DFT results

Compound & Space group & Case & Theory & Calculated band-gap energy [eV] & measured \\
\hline
Rh3CuZn2 & Cmmm & (010) surface, 18.9 Å film & HSE06 hybrid DFT & 0.00 & - \\
(100)-oriented ordered Ge₀.₂₅Si₀.₇₅ surface & Pmmn, No. 59 & 5.8-Å-thick slab passivated with hydrogen & HISS & 2.48 & - \\
MgTiIrPt & I-4m2 & (100) surface, 10.3 Å film & HSE06 hybrid DFT & 0.00 & - \\
(110)-oriented intermetallic ScAgZn₂ surface & Fm-3m, No. 225 & 13.5 Å thick film & r²SCAN+SOC & 0.00 & - \\
titanium gallium oxide (Ti₆Ga₂O) & Fm-3m, No. 225 & (111) facet, 4.6 Å thick film & r2SCAN meta-GGA & 0.00 & - \\
SeS₃ & P1, No. 1 & - & HSE06+D3(BJ) & 1.77 & - \\
low cristobalite (silica) & - & (001) facet, 7.0 Å thick film & HSE06 hybrid DFT & 5.39 & bulk SiO2 (hexagonal, P3121): band gap = 8.9 eV (direct) \\
(110)-oriented intermetallic Ti₄CuZn surface & P4/mmm, No. 123 & 10.3 Å thick film & HSE06 hybrid DFT & 0.00 & - \\
Na₄Zn₂TiSnS₂Se₆ & Cm, No. 8 & - & r2SCAN meta-GGA & 1.05 & - \\
TlAsTe2 & R3m & (11-20) surface, 10.4 Å film & optB88-vdW & 0.93 & bulk TlAsTe2 (amorphous): optical gap = 0.62 eV (300 K) \\
ordered Ta₀.₇₅Nb₀.₂₅Ir₂ & P1, No. 1 & - & DFT (PBEsol) & 0.00 & - \\
intermetallic Nb₈Fe & Fmmm, No. 69 & - & N12 & 0.00 & - \\
(100)-oriented intermetallic LaCuIn₂ surface & Cmcm, No. 63 & 9.0 Å thick film & DFT (PBEsol) & 0.00 & - \\
Sr₂NiO₃Cl & P4/nmm, No. 129 & - & HISS & 0.00 & - \\
gold gallium telluride (AuGaTe₂) & I-42d, No. 122 & - & HSE06 hybrid DFT & 0.27 & - \\
potassium gold cadmium sulfide (KAuCdS₂) & P2/c, No. 13 & (010) facet, 21.4 Å thick film & HISS & 3.37 & - \\
intermetallic Ag₂In & Pnma, No. 62 & - & rev-vdW-DF2 & 0.00 & - \\
intermetallic LaScCu₄ & P6/mmm, No. 191 & - & HISS & 0.00 & - \\
(101)-oriented intermetallic Ti₂Cr surface & I4/mmm, No. 139 & 8.7 Å thick film & HSE06 hybrid DFT & 0.00 & - \\
intermetallic MgZr & P4/nmm, No. 129 & - & HSE06 hybrid DFT & 0.00 & - \\
MgTaNi2 & P4/mmm & (110) surface, 8.7 Å film & HSE06 hybrid DFT & 0.00 & - \\
CoAsO₄ & C2/m, No. 12 & freestanding sheet, layer count 4 & HSE06+D3 & 4.25 & - \\
intermetallic LaPdBi₂ & - & (101)-oriented film, slab thickness of about 8 Å, indexed in the ordered cell, Bi atoms nearest the surface replaced with Pb & DFT (PBEsol) & 0.00 & - \\
Al3InNPAs2 & Pmm2 & - & HSE06 hybrid DFT & 0.98 & - \\